Calculated properties

Q: What does r²SCAN give for ErCr6Ge6 (Amm2)?
A: The bulk elastic modulus is 87 GPa.